First-principles data

According to HSE06, ZrTiAs (I4/mmm) (at 15 GPa) has a softest optical mode frequency at q = 0 (negative if unstable) of 132.5 cm⁻¹.

At the PET-OMAD-S (machine-learned potential) level, Pd2 Sn1 Y1 (Fm-3m) shows a softest optical mode frequency at q = 0 (negative if unstable) of 69.58 cm⁻¹.